Computed values

Within PET-MAD-S 1.6 (machine-learned potential), TaCu3S2Te2 in Cmm2 (-3% uniaxial strain along [010]) is found to have a V/N of 23.2 A^3/atom.